DFT results

YRh2IrGa4 (R-3m)
functional: r2SCAN
mean Bader basin volume (Y): 16.3 Å³
mean Bader basin volume (Rh): 19.4 Å³
mean Bader basin volume (Ir): 18.2 Å³
mean Bader basin volume (Ga): 14.4 Å³

AgAsS (Pnma)
functional: r2SCAN
mean Bader basin volume (Ag): 22.6 Å³
mean Bader basin volume (As): 22.7 Å³
mean Bader basin volume (S): 24.9 Å³

Ca2FeRhO6 (P21/c)
functional: r2SCAN+U
mean Bader basin volume (Ca): 11.2 Å³
mean Bader basin volume (Fe): 7.3 Å³
mean Bader basin volume (Rh): 10.1 Å³
mean Bader basin volume (O): 12.1 Å³

Ti2NbZn6 (P6/mmm)
functional: r2SCAN
mean Bader basin volume (Ti): 11.9 Å³
mean Bader basin volume (Nb): 15.9 Å³
mean Bader basin volume (Zn): 16.0 Å³

Zr2Nb4Ge3C3 (C2/c)
functional: r2SCAN
mean Bader basin volume (Zr): 13.0 Å³
mean Bader basin volume (Nb): 13.4 Å³
mean Bader basin volume (Ge): 21.1 Å³
mean Bader basin volume (C): 12.3 Å³

Mg6InSn12 (R-3)
functional: r2SCAN
mean Bader basin volume (Mg): 8.1 Å³
mean Bader basin volume (In): 29.3 Å³
mean Bader basin volume (Sn): 34.0 Å³

K2CeCu2Se4 (C2/m)
functional: r2SCAN+rVV10
mean Bader basin volume (K): 21.2 Å³
mean Bader basin volume (Ce): 19.1 Å³
mean Bader basin volume (Cu): 14.3 Å³
mean Bader basin volume (Se): 33.0 Å³

RbPaNpO6 (Imma)
functional: r2SCAN
mean Bader basin volume (Rb): 33.3 Å³
mean Bader basin volume (Pa): 15.9 Å³
mean Bader basin volume (Np): 14.1 Å³
mean Bader basin volume (O): 17.9 Å³

Er6CoBr10 (P-1)
functional: r2SCAN+rVV10
mean Bader basin volume (Er): 16.6 Å³
mean Bader basin volume (Co): 27.8 Å³
mean Bader basin volume (Br): 36.5 Å³

La2AuO4 (I4/mmm)
functional: r2SCAN
mean Bader basin volume (La): 18.3 Å³
mean Bader basin volume (Au): 19.6 Å³
mean Bader basin volume (O): 13.0 Å³

3R-CuGaO2
functional: r2SCAN
mean Bader basin volume (Cu): 14.2 Å³
mean Bader basin volume (Ga): 6.9 Å³
mean Bader basin volume (O): 11.2 Å³

Fe3Ni7 (C2/m)
functional: r2SCAN
mean Bader basin volume (Fe): 10.3 Å³
mean Bader basin volume (Ni): 11.2 Å³

Ti2NiPdCu2In2 (P-4m2)
functional: r2SCAN
mean Bader basin volume (Ti): 10.7 Å³
mean Bader basin volume (Ni): 15.7 Å³
mean Bader basin volume (Pd): 19.6 Å³
mean Bader basin volume (Cu): 14.6 Å³
mean Bader basin volume (In): 17.2 Å³

LaNi2Cu (R3m)
functional: r2SCAN
mean Bader basin volume (La): 22.7 Å³
mean Bader basin volume (Ni): 15.9 Å³
mean Bader basin volume (Cu): 15.5 Å³

Ca3PtGe3 (C2/m)
functional: r2SCAN
mean Bader basin volume (Ca): 14.3 Å³
mean Bader basin volume (Pt): 27.9 Å³
mean Bader basin volume (Ge): 28.8 Å³

MnCN2 (R-3m)
functional: r2SCAN
mean Bader basin volume (Mn): 10.0 Å³
mean Bader basin volume (C): 6.4 Å³
mean Bader basin volume (N): 14.6 Å³

Zr11VO24 (P1)
functional: r2SCAN+U
mean Bader basin volume (Zr): 10.0 Å³
mean Bader basin volume (V): 7.5 Å³
mean Bader basin volume (O): 12.7 Å³

AgFeV2O7 (P-1)
functional: r2SCAN+U
mean Bader basin volume (Ag): 18.0 Å³
mean Bader basin volume (Fe): 7.6 Å³
mean Bader basin volume (V): 7.5 Å³
mean Bader basin volume (O): 14.5 Å³

AgMgRhF6 (P-31c)
functional: r2SCAN
mean Bader basin volume (Ag): 20.1 Å³
mean Bader basin volume (Mg): 4.5 Å³
mean Bader basin volume (Rh): 12.2 Å³
mean Bader basin volume (F): 14.5 Å³

LaEuCoH6 (F-43m)
functional: r2SCAN
mean Bader basin volume (La): 20.9 Å³
mean Bader basin volume (Eu): 18.7 Å³
mean Bader basin volume (Co): 11.0 Å³
mean Bader basin volume (H): 7.7 Å³

Ba2AlSbSe5 (Cmc2_1)
functional: r2SCAN+rVV10
mean Bader basin volume (Ba): 26.7 Å³
mean Bader basin volume (Al): 6.7 Å³
mean Bader basin volume (Sb): 23.0 Å³
mean Bader basin volume (Se): 35.9 Å³

PtSn5 (I4/mcm)
functional: r2SCAN
mean Bader basin volume (Pt): 23.1 Å³
mean Bader basin volume (Sn): 26.1 Å³

ScMgSi (I4/mmm)
functional: r2SCAN
mean Bader basin volume (Sc): 12.5 Å³
mean Bader basin volume (Mg): 6.6 Å³
mean Bader basin volume (Si): 35.9 Å³

Cs3Sr2CaBr9 (P-3m1)
functional: r2SCAN+rVV10
mean Bader basin volume (Cs): 44.3 Å³
mean Bader basin volume (Sr): 18.3 Å³
mean Bader basin volume (Ca): 13.2 Å³
mean Bader basin volume (Br): 44.8 Å³

BaCaPtGa (Amm2)
functional: r2SCAN
mean Bader basin volume (Ba): 31.5 Å³
mean Bader basin volume (Ca): 17.8 Å³
mean Bader basin volume (Pt): 38.9 Å³
mean Bader basin volume (Ga): 32.3 Å³

GdCoSi2 (Cmcm)
functional: r2SCAN
mean Bader basin volume (Gd): 16.5 Å³
mean Bader basin volume (Co): 14.7 Å³
mean Bader basin volume (Si): 17.1 Å³

Sr2Pd3SnGe4 (P-4m2)
functional: r2SCAN
mean Bader basin volume (Sr): 18.5 Å³
mean Bader basin volume (Pd): 22.1 Å³
mean Bader basin volume (Sn): 23.4 Å³
mean Bader basin volume (Ge): 20.4 Å³

CsK3In2Cl6 (C2/m)
functional: r2SCAN+rVV10
mean Bader basin volume (Cs): 37.6 Å³
mean Bader basin volume (K): 21.5 Å³
mean Bader basin volume (In): 32.8 Å³
mean Bader basin volume (Cl): 37.3 Å³

K3Tl3HgBr8 (R-3m)
functional: r2SCAN+rVV10
mean Bader basin volume (K): 21.9 Å³
mean Bader basin volume (Tl): 33.3 Å³
mean Bader basin volume (Hg): 21.6 Å³
mean Bader basin volume (Br): 40.7 Å³

Mg3Ag (Pmmn)
functional: r2SCAN
mean Bader basin volume (Mg): 8.8 Å³
mean Bader basin volume (Ag): 52.9 Å³

Ba3AlO (Pm-3m)
functional: r2SCAN+rVV10
mean Bader basin volume (Ba): 30.3 Å³
mean Bader basin volume (Al): 54.0 Å³
mean Bader basin volume (O): 16.2 Å³

CaSn5Br12 (C2/m)
functional: r2SCAN+rVV10
mean Bader basin volume (Ca): 13.8 Å³
mean Bader basin volume (Sn): 23.6 Å³
mean Bader basin volume (Br): 38.9 Å³